First-principles data

- *SiH3N(CH3)2 → *SiH2N(CH3)2 + *H on the Ni/Si-terminated NiSi(111) facet: rev-vdW-DF2 (remark: the saddle has no imaginary mode on a rigid slab; it probably has a faster way to split; the saddle is mainly another motion than the bond's breaking) breaking Si-H bond distance at the TS 1.51 Å, net Bader charge of the adsorbate at the transition state -0.07 e, ΔE_ZPE‡ for the forward reaction -0.02 eV
- Langmuir–Hinshelwood reaction SiH4* + Cl* → SiH3* + HCl* on the Si termination of PtSi(011) (axis convention b < a < c): rev-vdW-DF2 (remark: a lower path, on which other bonds change too, may exist) breaking Si-H bond distance at the TS 1.99 Å, H-Cl bond length in the transition state (forming bond) 1.60 Å, magnitude of the imaginary frequency at the transition state in the rigid-slab approximation 958 cm⁻¹, net Bader charge of the adsorbate at the transition state -0.25 e, ΔE_ZPE‡ for the forward reaction -0.11 eV
- cyclo[C(CH2CH3)(SiH2)CHCHCHCH]* → cyclo[C(CH2CH3)(SiH)CHCHCHCH]* + H* on the Si-terminated (111) surface of CoSi2: rev-vdW-DF2 breaking Si-H bond distance at the TS 2.68 Å, magnitude of the imaginary frequency at the transition state in the rigid-slab approximation 160 cm⁻¹, net Bader charge of the adsorbate at the transition state -0.32 e, ΔE_ZPE‡ for the forward reaction -0.04 eV
- SiHBr3_ad → SiBr3_ad + H_ad on TiSi2(021) (C49 phase, Si termination, axes b > c > a): rev-vdW-DF2 breaking Si-H bond distance at the TS 1.56 Å, magnitude of the imaginary frequency at the transition state in the rigid-slab approximation 125 cm⁻¹, net Bader charge of the adsorbate at the transition state -0.19 e, ΔE_ZPE‡ for the forward reaction -0.05 eV
- dissociation of adsorbed SiH2Br2 into SiHBr2* and H* on Si-terminated NbSi2(10-12): rev-vdW-DF2 (remark: it probably has a faster way to split) breaking Si-H bond distance at the TS 1.90 Å, magnitude of the imaginary frequency at the transition state in the rigid-slab approximation 311 cm⁻¹, net Bader charge of the adsorbate at the transition state -0.70 e
- *Si2H6 → *SiH3SiH2 + *H on Mo(110) predosed with oxygen to 10.7 atoms nm⁻², 1.12 nm² cell: rev-vdW-DF2 (remark: the layer has a lower arrangement that the search missed; the barrier may be too low, as DFT didn't follow the whole path) breaking Si-H bond distance at the TS 1.99 Å, magnitude of the imaginary frequency at the transition state in the rigid-slab approximation 178 cm⁻¹, net Bader charge of the adsorbate at the transition state -0.18 e, ΔE_ZPE‡ for the forward reaction -0.06 eV
- elementary step SiHOC(CF3)(CHC(CF3)(O))* → SiOC(CF3)(CHC(CF3)(O))* + H* over the Rh(111) slab: rev-vdW-DF2 breaking Si-H bond distance at the TS 2.05 Å, magnitude of the imaginary frequency at the transition state in the rigid-slab approximation 372 cm⁻¹, net Bader charge of the adsorbate at the transition state 0.22 e, ΔE_ZPE‡ for the forward reaction -0.08 eV
- dissociation of adsorbed SiH3CH2CHCH2 into adsorbed SiH2CH2CHCH2 and an adsorbed H atom on Ni-terminated δ-Ni2Si(100) (axes b < a < c): rev-vdW-DF2 (remark: it probably has a faster way to split) breaking Si-H bond distance at the TS 2.09 Å, magnitude of the imaginary frequency at the transition state in the rigid-slab approximation 374 cm⁻¹, net Bader charge of the adsorbate at the transition state -0.05 e, ΔE_ZPE‡ for the forward reaction -0.04 eV